Relaxed structures from a DFT study of interstitial O at the Σ3 (111)[1-10] symmetric tilt grain boundary in diamond-cubic Si

They can include metastable forms and reference structures, such as a clean host or a free molecule. Learned potentials proposed many of the starting structures, and made any amorphous part.

A periodic cell (OSi180), relaxed in r2SCAN:
181
Lattice="11.549 0 0 5.7745 10.0017 0 0 0 31.4711" pbc="T T T"
Si 3.839 1.127 1.19
Si 7.687 1.125 1.189
Si 11.54 1.126 1.189
Si 5.761 4.463 1.188
Si 9.614 4.463 1.189
Si 13.466 4.462 1.188
Si 7.689 7.794 1.19
Si 11.539 7.794 1.19
Si 15.388 7.791 1.188
Si 1.915 0.015 1.976
Si 5.764 0.015 1.976
Si 9.614 0.012 1.965
Si 3.839 3.35 1.975
Si 7.686 3.351 1.964
Si 11.541 3.351 1.965
Si 5.764 6.683 1.975
Si 9.614 6.684 1.976
Si 13.464 6.683 1.975
Si 1.914 0.015 4.328
Si 5.764 0.016 4.328
Si 9.613 0.011 4.312
Si 3.839 3.351 4.326
Si 7.684 3.352 4.311
Si 11.541 3.352 4.312
Si 5.762 6.683 4.326
Si 9.613 6.683 4.328
Si 13.464 6.683 4.326
Si 1.913 2.241 5.103
Si 5.765 2.241 5.103
Si 9.612 2.239 5.068
Si 3.839 5.572 5.112
Si 7.687 5.569 5.103
Si 11.54 5.57 5.103
Si 5.761 8.906 5.103
Si 9.613 8.906 5.109
Si 13.466 8.906 5.103
Si 9.611 2.24 7.407
Si 1.91 2.243 7.455
Si 5.767 2.243 7.455
Si 3.839 5.572 7.469
Si 7.686 5.567 7.455
Si 11.54 5.567 7.456
Si 5.758 8.907 7.455
Si 9.613 8.906 7.463
Si 13.468 8.907 7.456
Si 3.839 1.135 8.229
Si 7.703 1.136 8.215
Si 11.52 1.137 8.21
Si 9.613 4.444 8.215
Si 7.682 7.791 8.229
Si 11.544 7.791 8.23
Si 5.763 4.461 8.253
Si 13.463 4.461 8.253
Si 15.388 7.795 8.253
Si 3.838 1.138 10.578
Si 7.715 1.143 10.562
Si 11.505 1.146 10.555
Si 9.613 4.43 10.562
Si 5.764 4.461 10.613
Si 13.463 4.461 10.612
Si 7.678 7.79 10.578
Si 11.548 7.789 10.58
Si 15.388 7.795 10.612
Si 1.877 0.037 11.284
Si 5.794 0.033 11.299
Si 9.613 6.649 11.299
Si 9.613 0.017 11.395
Si 3.839 3.349 11.4
Si 7.689 3.349 11.395
Si 11.537 3.35 11.395
Si 5.764 6.684 11.4
Si 13.463 6.684 11.4
Si 1.864 0.045 13.608
Si 5.816 0.041 13.629
Si 9.618 6.626 13.629
Si 9.617 0.012 13.762
Si 3.84 3.345 13.762
Si 11.543 3.348 13.762
Si 7.688 3.35 13.762
Si 5.769 6.685 13.762
Si 13.464 6.683 13.761
Si 9.61 8.909 14.132
Si 1.919 2.217 14.542
Si 5.764 2.221 14.543
Si 9.616 2.237 14.549
Si 3.842 5.571 14.549
Si 7.704 5.581 14.543
Si 11.53 5.579 14.543
Si 5.785 8.913 14.542
Si 13.453 8.911 14.543
O 9.552 8.943 15.739
Si 1.919 2.217 16.936
Si 5.764 2.22 16.935
Si 9.616 2.237 16.929
Si 3.842 5.571 16.929
Si 7.704 5.581 16.935
Si 11.53 5.579 16.936
Si 5.785 8.913 16.936
Si 13.453 8.911 16.935
Si 9.61 8.909 17.345
Si 9.618 0.012 17.716
Si 3.841 3.344 17.716
Si 7.688 3.35 17.716
Si 11.544 3.348 17.716
Si 5.769 6.685 17.716
Si 13.464 6.683 17.717
Si 5.816 0.041 17.849
Si 9.618 6.626 17.849
Si 1.864 0.045 17.87
Si 9.614 0.016 20.083
Si 3.84 3.348 20.078
Si 7.691 3.349 20.083
Si 11.539 3.349 20.083
Si 5.766 6.684 20.078
Si 13.465 6.683 20.079
Si 1.879 0.036 20.194
Si 5.796 0.033 20.18
Si 9.615 6.648 20.179
Si 3.84 1.138 20.901
Si 7.717 1.142 20.916
Si 11.507 1.145 20.923
Si 9.614 4.429 20.916
Si 5.765 4.46 20.865
Si 13.465 4.46 20.866
Si 7.68 7.789 20.9
Si 11.549 7.789 20.898
Si 15.39 7.794 20.866
Si 3.841 1.134 23.25
Si 5.765 4.46 23.225
Si 13.465 4.46 23.225
Si 7.684 7.79 23.249
Si 11.546 7.791 23.248
Si 15.389 7.794 23.225
Si 7.705 1.135 23.263
Si 11.522 1.137 23.268
Si 9.615 4.443 23.263
Si 1.912 2.243 24.023
Si 5.769 2.243 24.023
Si 3.84 5.572 24.009
Si 7.688 5.566 24.023
Si 11.542 5.567 24.022
Si 5.759 8.906 24.023
Si 9.615 8.906 24.016
Si 13.47 8.906 24.022
Si 9.613 2.239 24.071
Si 1.914 2.24 26.375
Si 5.766 2.24 26.376
Si 9.614 2.238 26.41
Si 3.84 5.572 26.366
Si 7.688 5.569 26.376
Si 11.541 5.569 26.375
Si 5.762 8.905 26.375
Si 9.615 8.905 26.369
Si 13.467 8.905 26.375
Si 1.915 0.015 27.151
Si 5.765 0.015 27.151
Si 9.614 0.011 27.166
Si 3.84 3.351 27.152
Si 7.686 3.351 27.168
Si 11.543 3.351 27.166
Si 5.763 6.682 27.152
Si 9.614 6.683 27.151
Si 13.465 6.682 27.152
Si 1.916 0.015 29.503
Si 5.764 0.015 29.502
Si 9.614 0.012 29.513
Si 3.84 3.35 29.503
Si 7.686 3.351 29.514
Si 11.542 3.351 29.513
Si 5.764 6.683 29.503
Si 9.614 6.684 29.502
Si 13.464 6.683 29.503
Si 3.84 1.127 30.288
Si 7.688 1.125 30.29
Si 11.541 1.125 30.29
Si 5.761 4.462 30.29
Si 9.614 4.462 30.29
Si 13.467 4.462 30.29
Si 7.689 7.794 30.288
Si 11.539 7.794 30.288
Si 15.389 7.791 30.29

A periodic cell (OSi180), relaxed in r2SCAN:
181
Lattice="11.549 0 0 5.7745 10.0017 0 0 0 31.4711" pbc="T T T"
Si 3.839 1.127 1.19
Si 7.687 1.126 1.188
Si 11.54 1.126 1.188
Si 5.761 4.463 1.188
Si 9.614 4.463 1.188
Si 13.466 4.462 1.188
Si 7.689 7.795 1.19
Si 11.539 7.795 1.19
Si 15.388 7.791 1.188
Si 1.915 0.015 1.976
Si 5.764 0.015 1.976
Si 9.614 0.012 1.965
Si 3.839 3.35 1.975
Si 7.686 3.351 1.965
Si 11.541 3.351 1.965
Si 5.764 6.683 1.975
Si 9.614 6.684 1.976
Si 13.464 6.683 1.975
Si 1.915 0.016 4.328
Si 5.765 0.016 4.327
Si 9.614 0.011 4.311
Si 3.84 3.351 4.326
Si 7.686 3.352 4.311
Si 11.542 3.352 4.312
Si 5.763 6.683 4.326
Si 9.614 6.684 4.328
Si 13.465 6.683 4.326
Si 1.914 2.241 5.103
Si 5.766 2.241 5.103
Si 9.614 2.238 5.068
Si 3.84 5.572 5.112
Si 7.688 5.57 5.103
Si 11.541 5.57 5.103
Si 5.762 8.906 5.103
Si 9.614 8.906 5.109
Si 13.467 8.906 5.103
Si 9.613 2.238 7.407
Si 1.912 2.243 7.456
Si 5.768 2.243 7.455
Si 3.84 5.572 7.469
Si 7.687 5.567 7.455
Si 11.541 5.567 7.456
Si 5.759 8.907 7.455
Si 9.614 8.906 7.463
Si 13.47 8.907 7.456
Si 3.84 1.135 8.23
Si 7.704 1.136 8.215
Si 11.523 1.137 8.213
Si 9.614 4.442 8.213
Si 7.683 7.791 8.229
Si 11.546 7.792 8.23
Si 5.765 4.461 8.253
Si 13.464 4.461 8.253
Si 15.389 7.795 8.253
Si 3.84 1.139 10.579
Si 7.716 1.143 10.563
Si 11.509 1.145 10.558
Si 9.614 4.427 10.558
Si 5.765 4.462 10.613
Si 13.464 4.461 10.612
Si 7.68 7.79 10.578
Si 11.549 7.79 10.579
Si 15.389 7.795 10.613
Si 1.881 0.036 11.291
Si 5.795 0.034 11.3
Si 9.615 6.645 11.291
Si 9.614 0.017 11.395
Si 3.84 3.35 11.4
Si 7.691 3.349 11.395
Si 11.539 3.35 11.395
Si 5.766 6.685 11.4
Si 13.464 6.684 11.4
Si 1.865 0.047 13.618
Si 5.814 0.044 13.631
Si 9.616 6.626 13.618
Si 9.616 0.014 13.762
Si 3.84 3.348 13.762
Si 7.688 3.353 13.762
Si 11.542 3.352 13.762
Si 5.769 6.686 13.762
Si 13.462 6.685 13.762
Si 9.611 8.905 14.133
Si 1.918 2.222 14.542
Si 5.764 2.224 14.543
Si 9.615 2.239 14.549
Si 3.841 5.573 14.549
Si 7.706 5.584 14.543
Si 11.526 5.583 14.542
Si 5.783 8.915 14.543
Si 13.451 8.913 14.543
O 9.575 8.885 15.739
Si 1.918 2.222 16.936
Si 5.764 2.224 16.935
Si 9.615 2.239 16.929
Si 3.841 5.573 16.929
Si 7.706 5.584 16.936
Si 11.526 5.583 16.936
Si 5.783 8.914 16.936
Si 13.451 8.913 16.935
Si 9.612 8.905 17.347
Si 9.616 0.014 17.716
Si 3.84 3.348 17.717
Si 7.689 3.353 17.716
Si 11.542 3.351 17.716
Si 5.769 6.686 17.716
Si 13.462 6.685 17.717
Si 5.814 0.044 17.848
Si 1.866 0.047 17.861
Si 9.617 6.626 17.86
Si 9.613 0.016 20.083
Si 3.839 3.349 20.078
Si 7.689 3.348 20.083
Si 11.538 3.349 20.083
Si 5.765 6.684 20.078
Si 13.463 6.683 20.078
Si 1.88 0.035 20.188
Si 5.793 0.032 20.179
Si 9.614 6.644 20.188
Si 3.839 1.138 20.899
Si 7.715 1.142 20.916
Si 11.508 1.144 20.92
Si 9.613 4.426 20.92
Si 5.764 4.461 20.866
Si 13.463 4.46 20.866
Si 7.679 7.789 20.901
Si 11.548 7.788 20.899
Si 15.388 7.794 20.866
Si 3.839 1.134 23.249
Si 5.764 4.46 23.225
Si 13.463 4.46 23.225
Si 7.682 7.791 23.25
Si 11.545 7.791 23.249
Si 15.388 7.794 23.225
Si 7.703 1.135 23.263
Si 11.522 1.136 23.266
Si 9.613 4.441 23.266
Si 1.911 2.242 24.023
Si 5.767 2.242 24.023
Si 3.839 5.572 24.009
Si 7.686 5.566 24.023
Si 11.54 5.567 24.023
Si 5.758 8.906 24.023
Si 9.613 8.906 24.016
Si 13.469 8.906 24.023
Si 9.612 2.237 24.071
Si 1.913 2.24 26.375
Si 5.765 2.24 26.375
Si 9.613 2.237 26.41
Si 3.839 5.572 26.366
Si 7.687 5.569 26.376
Si 11.54 5.569 26.375
Si 5.761 8.905 26.376
Si 9.613 8.906 26.369
Si 13.466 8.905 26.375
Si 1.914 0.015 27.151
Si 5.764 0.015 27.151
Si 9.613 0.011 27.167
Si 3.839 3.351 27.152
Si 7.684 3.351 27.167
Si 11.541 3.351 27.166
Si 5.762 6.682 27.152
Si 9.613 6.683 27.151
Si 13.464 6.682 27.152
Si 1.915 0.015 29.502
Si 5.764 0.015 29.502
Si 9.614 0.012 29.513
Si 3.839 3.35 29.503
Si 7.686 3.351 29.513
Si 11.541 3.351 29.513
Si 5.764 6.683 29.503
Si 9.614 6.684 29.502
Si 13.464 6.683 29.503
Si 3.839 1.127 30.288
Si 7.687 1.126 30.29
Si 11.54 1.126 30.29
Si 5.761 4.462 30.29
Si 9.614 4.463 30.29
Si 13.466 4.462 30.29
Si 7.689 7.794 30.288
Si 11.539 7.794 30.288
Si 15.388 7.791 30.29

A periodic cell (OSi180), relaxed in r2SCAN:
181
Lattice="11.549 0 0 5.7745 10.0017 0 0 0 31.4711" pbc="T T T"
Si 3.839 1.128 1.192
Si 7.687 1.127 1.191
Si 11.54 1.127 1.191
Si 5.761 4.463 1.191
Si 9.614 4.463 1.191
Si 13.467 4.463 1.19
Si 7.689 7.795 1.192
Si 11.539 7.795 1.192
Si 15.388 7.792 1.191
Si 1.915 0.016 1.978
Si 5.764 0.016 1.978
Si 9.614 0.013 1.968
Si 3.84 3.351 1.978
Si 7.687 3.352 1.968
Si 11.542 3.352 1.967
Si 5.764 6.684 1.978
Si 9.614 6.685 1.978
Si 13.464 6.684 1.978
Si 1.914 0.017 4.33
Si 5.764 0.017 4.33
Si 9.614 0.013 4.314
Si 3.839 3.352 4.328
Si 7.685 3.353 4.315
Si 11.542 3.353 4.313
Si 5.763 6.684 4.329
Si 9.613 6.684 4.33
Si 13.464 6.684 4.328
Si 1.913 2.242 5.105
Si 5.765 2.242 5.106
Si 9.615 2.24 5.071
Si 3.839 5.573 5.115
Si 7.687 5.571 5.106
Si 11.54 5.571 5.105
Si 5.761 8.907 5.106
Si 9.613 8.907 5.111
Si 13.466 8.907 5.105
Si 9.615 2.24 7.41
Si 1.91 2.244 7.458
Si 5.767 2.244 7.458
Si 3.839 5.573 7.471
Si 7.686 5.568 7.458
Si 11.54 5.568 7.457
Si 5.758 8.908 7.459
Si 9.613 8.907 7.465
Si 13.469 8.908 7.458
Si 3.838 1.135 8.232
Si 7.706 1.138 8.214
Si 11.524 1.136 8.219
Si 9.614 4.444 8.217
Si 7.682 7.793 8.233
Si 11.544 7.792 8.231
Si 5.763 4.462 8.255
Si 13.463 4.462 8.256
Si 15.388 7.796 8.256
Si 3.839 1.138 10.581
Si 7.721 1.145 10.559
Si 11.513 1.142 10.567
Si 9.614 4.429 10.564
Si 5.763 4.461 10.615
Si 13.463 4.461 10.615
Si 7.679 7.789 10.582
Si 11.548 7.789 10.58
Si 15.387 7.795 10.615
Si 1.885 0.032 11.305
Si 5.8 0.036 11.289
Si 9.613 6.647 11.299
Si 9.614 0.017 11.398
Si 3.839 3.349 11.403
Si 7.689 3.349 11.398
Si 11.537 3.349 11.398
Si 5.764 6.684 11.402
Si 13.462 6.684 11.403
Si 1.864 0.041 13.636
Si 5.814 0.045 13.614
Si 9.61 6.625 13.628
Si 9.61 0.012 13.765
Si 3.838 3.345 13.764
Si 7.684 3.348 13.765
Si 11.539 3.35 13.765
Si 5.764 6.683 13.764
Si 13.458 6.685 13.765
Si 9.619 8.906 14.138
Si 1.915 2.222 14.546
Si 5.76 2.217 14.545
Si 7.699 5.579 14.546
Si 11.522 5.582 14.546
Si 5.774 8.91 14.546
Si 13.443 8.913 14.545
Si 9.612 2.237 14.552
Si 3.837 5.571 14.551
O 9.682 8.917 15.744
Si 1.915 2.22 16.938
Si 5.76 2.215 16.939
Si 9.613 2.236 16.932
Si 3.837 5.569 16.931
Si 7.699 5.578 16.938
Si 11.523 5.58 16.939
Si 5.775 8.909 16.938
Si 13.443 8.912 16.94
Si 9.619 8.903 17.351
Si 9.61 0.011 17.719
Si 3.839 3.344 17.719
Si 7.684 3.346 17.719
Si 11.539 3.348 17.719
Si 5.764 6.681 17.72
Si 13.459 6.683 17.719
Si 1.864 0.039 17.85
Si 5.814 0.043 17.872
Si 9.61 6.622 17.857
Si 9.616 0.014 20.086
Si 3.841 3.346 20.081
Si 7.691 3.347 20.086
Si 11.539 3.346 20.086
Si 5.765 6.681 20.081
Si 13.464 6.681 20.081
Si 1.886 0.03 20.18
Si 5.803 0.035 20.197
Si 9.615 6.644 20.186
Si 3.841 1.136 20.902
Si 7.723 1.143 20.926
Si 11.514 1.14 20.918
Si 9.615 4.426 20.921
Si 5.765 4.458 20.868
Si 13.465 4.458 20.868
Si 7.681 7.787 20.901
Si 11.55 7.787 20.903
Si 15.389 7.792 20.868
Si 5.766 4.459 23.228
Si 13.465 4.459 23.228
Si 15.39 7.792 23.228
Si 3.84 1.132 23.251
Si 7.708 1.135 23.271
Si 11.526 1.133 23.265
Si 9.616 4.441 23.267
Si 7.684 7.789 23.25
Si 11.546 7.788 23.252
Si 1.913 2.241 24.026
Si 5.769 2.241 24.025
Si 3.841 5.57 24.012
Si 7.688 5.565 24.025
Si 11.543 5.565 24.026
Si 5.76 8.904 24.025
Si 9.615 8.904 24.018
Si 13.471 8.904 24.026
Si 9.617 2.236 24.074
Si 1.915 2.24 26.378
Si 5.767 2.24 26.378
Si 9.616 2.237 26.413
Si 3.841 5.571 26.368
Si 7.689 5.569 26.377
Si 11.542 5.568 26.378
Si 5.763 8.905 26.377
Si 9.615 8.905 26.371
Si 13.468 8.905 26.378
Si 1.916 0.014 27.153
Si 5.765 0.014 27.153
Si 9.615 0.01 27.169
Si 3.841 3.35 27.155
Si 7.687 3.35 27.168
Si 11.544 3.351 27.17
Si 5.764 6.681 27.154
Si 9.615 6.682 27.153
Si 13.466 6.682 27.155
Si 1.916 0.015 29.505
Si 5.764 0.015 29.505
Si 9.615 0.012 29.515
Si 3.84 3.35 29.505
Si 7.687 3.351 29.515
Si 11.543 3.351 29.516
Si 5.764 6.683 29.505
Si 9.615 6.684 29.505
Si 13.465 6.683 29.505
Si 3.84 1.127 30.29
Si 7.688 1.126 30.292
Si 11.541 1.126 30.292
Si 5.762 4.463 30.293
Si 9.614 4.463 30.292
Si 13.467 4.463 30.293
Si 7.689 7.795 30.29
Si 11.54 7.795 30.29
Si 15.389 7.791 30.293

A periodic cell (OSi180), relaxed in r2SCAN:
181
Lattice="11.549 0 0 5.7745 10.0017 0 0 0 31.4711" pbc="T T T"
Si 3.86 1.112 1.171
Si 7.71 1.107 1.154
Si 11.559 1.112 1.171
Si 5.782 4.447 1.158
Si 9.638 4.448 1.155
Si 13.484 4.448 1.173
Si 7.709 7.78 1.171
Si 11.561 7.779 1.171
Si 15.407 7.779 1.172
Si 5.788 0.001 1.95
Si 7.711 3.333 1.917
Si 1.935 0.001 1.955
Si 9.631 0.002 1.951
Si 3.861 3.337 1.952
Si 11.557 3.337 1.952
Si 5.784 6.666 1.952
Si 9.636 6.666 1.95
Si 13.484 6.669 1.963
Si 1.934 0.001 4.307
Si 5.79 0.003 4.3
Si 9.628 0.003 4.301
Si 3.863 3.338 4.303
Si 7.712 3.331 4.253
Si 11.555 3.339 4.303
Si 5.783 6.664 4.302
Si 9.636 6.663 4.3
Si 13.483 6.669 4.317
Si 1.934 2.23 5.075
Si 5.802 2.233 5.06
Si 9.621 2.231 5.069
Si 7.71 5.535 5.055
Si 3.86 5.557 5.098
Si 11.557 5.557 5.098
Si 5.778 8.889 5.074
Si 9.64 8.888 5.071
Si 13.483 8.893 5.098
Si 1.934 2.235 7.425
Si 5.816 2.241 7.407
Si 9.611 2.237 7.419
Si 7.71 5.516 7.4
Si 5.774 8.886 7.422
Si 9.643 8.887 7.419
Si 3.86 5.558 7.456
Si 11.556 5.558 7.456
Si 13.482 8.895 7.456
Si 3.894 1.133 8.134
Si 7.709 7.734 8.12
Si 11.534 1.127 8.157
Si 5.784 4.446 8.245
Si 9.633 4.446 8.248
Si 13.483 4.448 8.241
Si 11.557 7.782 8.24
Si 15.407 7.781 8.24
Si 7.709 1.113 8.25
Si 7.702 7.721 10.442
Si 3.904 1.149 10.46
Si 11.512 1.143 10.492
Si 7.702 1.111 10.623
Si 5.779 4.454 10.617
Si 9.632 4.458 10.62
Si 13.48 4.452 10.601
Si 11.553 7.785 10.601
Si 15.405 7.784 10.601
Si 7.715 9.995 10.964
Si 5.755 0.004 11.389
Si 9.646 0.003 11.39
Si 3.847 3.325 11.383
Si 7.705 3.339 11.402
Si 11.563 3.329 11.388
Si 5.792 6.692 11.382
Si 9.616 6.697 11.386
Si 13.478 6.675 11.393
O 7.812 9.875 12.566
Si 5.755 0.006 13.765
Si 9.646 0.008 13.762
Si 3.85 3.32 13.756
Si 7.704 3.34 13.762
Si 11.558 3.325 13.759
Si 5.796 6.692 13.757
Si 9.615 6.697 13.763
Si 13.479 6.673 13.753
Si 7.715 9.994 14.168
Si 3.867 5.557 14.525
Si 11.544 5.56 14.529
Si 13.477 8.906 14.531
Si 5.781 2.226 14.556
Si 9.629 2.228 14.555
Si 7.706 5.563 14.556
Si 1.929 2.278 14.658
Si 5.731 8.871 14.677
Si 9.685 8.865 14.711
Si 5.781 2.222 16.937
Si 9.635 2.223 16.936
Si 3.861 5.556 16.914
Si 7.709 5.561 16.937
Si 11.557 5.555 16.917
Si 13.485 8.894 16.919
Si 1.935 2.247 17.011
Si 5.758 8.876 17.025
Si 9.669 8.871 17.049
Si 3.873 3.348 17.746
Si 7.708 3.336 17.723
Si 11.545 3.346 17.746
Si 13.484 6.668 17.705
Si 5.812 0.01 17.76
Si 9.614 0.009 17.752
Si 5.778 6.646 17.75
Si 9.64 6.639 17.76
Si 7.712 9.999 17.756
Si 1.934 0.001 20.102
Si 5.799 0.007 20.105
Si 9.623 0.006 20.099
Si 3.868 3.341 20.094
Si 7.709 3.335 20.083
Si 11.55 3.341 20.095
Si 5.782 6.656 20.098
Si 9.636 6.653 20.105
Si 13.484 6.668 20.065
Si 3.864 1.115 20.869
Si 7.711 1.121 20.89
Si 11.554 1.115 20.87
Si 5.79 4.441 20.884
Si 9.628 4.439 20.888
Si 13.483 4.45 20.862
Si 7.709 7.774 20.868
Si 11.563 7.777 20.864
Si 15.405 7.778 20.862
Si 3.862 1.113 23.221
Si 7.711 1.117 23.238
Si 11.557 1.113 23.222
Si 5.787 4.444 23.233
Si 9.632 4.442 23.236
Si 13.484 4.448 23.216
Si 7.709 7.777 23.22
Si 11.562 7.778 23.218
Si 15.407 7.779 23.217
Si 1.935 2.224 23.997
Si 5.783 2.223 24.012
Si 9.637 2.222 24.015
Si 3.859 5.557 24.002
Si 7.709 5.558 24.01
Si 11.56 5.557 24.003
Si 5.784 8.89 23.997
Si 9.635 8.89 23.996
Si 13.484 8.89 24.003
Si 5.785 8.891 26.35
Si 9.634 8.891 26.349
Si 1.935 2.223 26.35
Si 5.783 2.223 26.361
Si 9.636 2.222 26.363
Si 3.859 5.557 26.354
Si 7.709 5.558 26.36
Si 11.56 5.557 26.355
Si 13.484 8.89 26.355
Si 1.935 0.001 27.131
Si 3.857 3.335 27.135
Si 7.709 3.335 27.135
Si 11.562 3.335 27.135
Si 5.783 6.67 27.134
Si 9.635 6.671 27.133
Si 13.484 6.668 27.136
Si 11.558 10 27.134
Si 15.41 10 27.135
Si 1.935 0.001 29.483
Si 3.857 3.334 29.484
Si 7.71 3.335 29.483
Si 11.563 3.334 29.484
Si 5.784 6.671 29.484
Si 9.636 6.671 29.483
Si 13.485 6.668 29.486
Si 11.557 10 29.483
Si 15.411 10 29.484
Si 3.86 1.112 30.269
Si 7.71 1.109 30.258
Si 11.56 1.112 30.269
Si 5.783 4.447 30.261
Si 9.637 4.447 30.259
Si 13.484 4.447 30.272
Si 7.71 7.78 30.269
Si 11.56 7.779 30.27
Si 15.408 7.779 30.272

A periodic cell (OSi180), relaxed in r2SCAN:
181
Lattice="11.549 0 0 5.7745 10.0017 0 0 0 31.4711" pbc="T T T"
Si 3.86 1.112 1.171
Si 7.71 1.107 1.155
Si 11.559 1.112 1.171
Si 5.782 4.447 1.158
Si 9.639 4.448 1.154
Si 13.484 4.447 1.172
Si 7.71 7.779 1.171
Si 11.561 7.779 1.171
Si 15.408 7.779 1.173
Si 5.788 0.001 1.95
Si 7.713 3.334 1.917
Si 9.636 6.666 1.95
Si 1.935 0.001 1.955
Si 9.632 0.001 1.952
Si 3.862 3.337 1.952
Si 11.557 3.337 1.951
Si 5.784 6.666 1.952
Si 13.484 6.669 1.963
Si 1.934 0.001 4.307
Si 5.79 0.002 4.3
Si 9.629 0.003 4.303
Si 3.864 3.338 4.302
Si 7.714 3.333 4.253
Si 11.555 3.338 4.302
Si 5.783 6.663 4.303
Si 9.636 6.663 4.3
Si 13.483 6.669 4.317
Si 1.933 2.23 5.074
Si 5.804 2.234 5.056
Si 9.621 2.231 5.069
Si 7.71 5.537 5.059
Si 3.86 5.557 5.098
Si 11.557 5.557 5.098
Si 5.778 8.889 5.075
Si 9.64 8.887 5.071
Si 13.483 8.893 5.098
Si 1.934 2.235 7.423
Si 5.821 2.244 7.4
Si 9.611 2.237 7.42
Si 7.71 5.52 7.405
Si 5.774 8.886 7.425
Si 9.643 8.886 7.418
Si 3.86 5.557 7.456
Si 11.556 5.557 7.456
Si 13.482 8.894 7.456
Si 3.898 1.135 8.121
Si 7.709 7.739 8.131
Si 7.709 1.113 8.249
Si 11.534 1.126 8.158
Si 5.785 4.446 8.245
Si 13.482 4.447 8.24
Si 11.557 7.781 8.24
Si 15.406 7.78 8.241
Si 9.633 4.446 8.25
Si 3.906 1.148 10.443
Si 11.51 1.138 10.494
Si 7.7 7.722 10.457
Si 7.698 1.109 10.621
Si 5.775 4.448 10.617
Si 13.479 4.448 10.601
Si 9.632 4.454 10.622
Si 11.551 7.783 10.601
Si 15.402 7.781 10.601
Si 7.72 10 10.964
Si 5.751 0.003 11.386
Si 9.642 0.001 11.388
Si 3.844 3.318 11.382
Si 7.704 3.336 11.402
Si 11.563 3.325 11.39
Si 5.787 6.685 11.383
Si 9.616 6.693 11.388
Si 13.476 6.671 11.393
O 7.87 9.958 12.566
Si 5.75 0.004 13.763
Si 9.642 0.007 13.759
Si 3.846 3.314 13.757
Si 7.702 3.337 13.762
Si 11.558 3.322 13.762
Si 5.792 6.685 13.756
Si 9.614 6.693 13.765
Si 13.477 6.671 13.753
Si 7.719 10 14.168
Si 3.863 5.552 14.525
Si 11.543 5.557 14.53
Si 13.473 8.904 14.529
Si 5.778 2.223 14.556
Si 9.627 2.226 14.555
Si 7.705 5.56 14.556
Si 1.925 2.28 14.673
Si 5.733 8.87 14.66
Si 9.682 8.861 14.713
Si 5.78 2.222 16.937
Si 9.634 2.223 16.936
Si 3.86 5.557 16.914
Si 7.708 5.561 16.937
Si 11.556 5.555 16.919
Si 13.484 8.894 16.917
Si 1.934 2.252 17.022
Si 5.762 8.879 17.013
Si 9.669 8.871 17.05
Si 9.616 0.007 17.747
Si 7.707 3.335 17.723
Si 3.874 3.351 17.75
Si 5.778 6.65 17.746
Si 13.483 6.669 17.705
Si 1.937 0 17.756
Si 5.812 0.01 17.76
Si 11.542 3.348 17.751
Si 9.639 6.639 17.761
Si 1.933 0.001 20.102
Si 5.799 0.007 20.105
Si 9.624 0.005 20.096
Si 3.868 3.343 20.097
Si 7.709 3.335 20.083
Si 11.548 3.342 20.098
Si 5.782 6.658 20.095
Si 9.635 6.653 20.105
Si 13.484 6.668 20.065
Si 3.864 1.115 20.868
Si 7.712 1.121 20.889
Si 11.554 1.115 20.87
Si 5.79 4.443 20.884
Si 9.627 4.439 20.89
Si 13.483 4.45 20.862
Si 7.708 7.775 20.869
Si 11.563 7.777 20.864
Si 15.405 7.778 20.862
Si 3.862 1.113 23.22
Si 7.711 1.116 23.236
Si 11.557 1.113 23.222
Si 5.788 4.444 23.233
Si 9.631 4.442 23.237
Si 13.484 4.448 23.217
Si 7.709 7.777 23.221
Si 11.562 7.778 23.218
Si 15.407 7.779 23.216
Si 1.935 2.224 23.997
Si 5.783 2.223 24.011
Si 9.636 2.222 24.015
Si 3.859 5.558 24.002
Si 7.709 5.559 24.012
Si 11.56 5.557 24.003
Si 5.783 8.89 23.997
Si 9.635 8.89 23.996
Si 13.484 8.89 24.003
Si 1.935 2.223 26.35
Si 9.634 8.891 26.349
Si 5.783 2.223 26.36
Si 9.636 2.222 26.363
Si 3.859 5.558 26.354
Si 7.709 5.559 26.361
Si 11.56 5.557 26.355
Si 5.785 8.891 26.35
Si 13.484 8.89 26.355
Si 1.935 0.001 27.131
Si 3.858 3.335 27.134
Si 7.709 3.334 27.135
Si 11.562 3.334 27.135
Si 5.783 6.67 27.135
Si 9.636 6.671 27.134
Si 13.484 6.668 27.136
Si 11.558 10 27.133
Si 15.41 9.999 27.135
Si 1.936 0.001 29.483
Si 3.858 3.334 29.484
Si 7.71 3.334 29.483
Si 11.563 3.334 29.484
Si 5.784 6.671 29.484
Si 9.636 6.671 29.483
Si 13.485 6.668 29.486
Si 11.558 10 29.483
Si 15.411 9.999 29.484
Si 3.86 1.112 30.269
Si 7.71 1.109 30.259
Si 11.56 1.112 30.269
Si 5.783 4.447 30.261
Si 9.637 4.447 30.258
Si 13.484 4.447 30.272
Si 7.71 7.78 30.269
Si 11.561 7.779 30.27
Si 15.408 7.779 30.272
